compound  space group  case  functional  result
CN  Pnnm  at 4 GPa  LDA  atomic volume 6.1 Å³ per atom
CuSnO2  C2/m, #12  -  r2SCAN+D3(BJ)  net spin moment 0.00 μB per atom